formula & system & theory & remark & result \\
\hline
a-HfO$_{2}$ with a surface OH coverage of 6.7 per nm² & reaction [C2H3O2]* + HfCpCl3 → Cl* + [C2H3O2]Hf(C5H5)Cl2* (HfCpCl3 = trichloro(cyclopentadienyl)hafnium) at a full inhibitor layer of acetic acid (bound by AcOH + OH* → C2H3O2* + H2O; 6.7 per nm²), less one molecule per cell,, 1.19 nm² surface unit cell & ωB97M-V//r2SCAN+rVV10 & not checked against measurements; an unconfirmed saddle; one patch of a glass that a learned potential made; other bonds change too & ΔE$_{TS}$ (vs. separated reactants) -0.12 eV; activation energy from the adsorbed state 1.18 eV \\
clean W(110) & tetrakis(dimethylamido)hafnium adsorbed on a full inhibitor layer of diethyl disulfide (bound by Et2S2 → 2 C2H5S*; 2.7 per nm²), 1.48 nm² surface unit cell & transition-state theory on optB88-vdW//r2SCAN+rVV10 & not checked against measurements; with estimated vibrations & log10 of the rate constant for non-dissociative desorption in s⁻¹ at 150 °C 9.2; log10 of the rate constant for non-dissociative desorption in s⁻¹ at 250 °C 11.1; log10 of the rate constant for non-dissociative desorption in s⁻¹ at 350 °C 12.4 \\
bare TiN(100) slab & MoCl5 adsorbed on a full inhibitor layer of benzoic acid (bound by PhCOOH → C7H5O2* + ½ H2; 5.6 per nm²), 1.78 nm² surface unit cell & transition-state theory on r2SCAN+rVV10 & not checked against measurements; each molecule is taken to wait as the bound ion; the adsorbed precursor is ionized, so this holds only at about one per cell; with estimated vibrations & Arrhenius activation energy for molecular desorption (400 °C) 1.98 eV; log₁₀ of the Arrhenius prefactor for desorption of the intact molecule, in s⁻¹, at 400 °C 16.8; log10 of the rate constant for non-dissociative desorption in s⁻¹ at 250 °C -2.3; log10 of the rate constant for non-dissociative desorption in s⁻¹ at 400 °C 2.0; log10 of the rate constant for non-dissociative desorption in s⁻¹ at 550 °C 4.7 \\
methylated amorphous SiO2 (a model of SiOCH), with 2.8 Si-CH3 and 1.4 OH per nm², carrying the product of O-H* + Ru(EtCp)(NC4H4) → O-Ru(EtCp)* + pyrrole & reaction Ru(EtCp)* + H2 → RuH* + EtCpH, 1.45 nm² cell, gas at 10 Pa & transition-state theory on r2SCAN+rVV10 & not checked against measurements; from a constrained structure, not a true saddle; one patch of a glass that a learned potential made; the adsorbed and transition states count from slightly different forms of the surface; the reference surface relaxed to a lower form; the slab may have a lower form; with estimated vibrations & Arrhenius activation energy of the reaction from the adsorbed state at 250 °C 1.03 eV; log10 of the pre-exponential factor for the reaction from the adsorbed state in s⁻¹ at 250 °C 13.0; common logarithm of the forward reaction rate coefficient (per second, from the adsorbed state) at 250 °C 3.1 \\
clean Ru(0001) & reaction SiH(NMe2)3 → Si(NMe2)3* + H* (SiH(NMe2)3 = tris(dimethylamino)silane) at a full inhibitor layer of butanethiol (bound by BuSH → C4H9S* + ½ H2; 5.7 per nm²), less one molecule per cell,, 1.57 nm² surface unit cell & r2SCAN+rVV10 & - & d$_{TS}$(Si–H), reacting atoms 1.59 angstrom; d$_{TS}$(Si–Ru), reacting atoms 3.02 angstrom; d$_{TS}$(H–Ru), reacting atoms 1.80 angstrom \\